Computed values

| crystal | space group | case | functional | minimum Cl–Cl separation [angstrom] |
|---|---|---|---|---|
| Ca3Ta3WN7Cl | Cm | middle pair | DFT (r2SCAN) | 3.707 |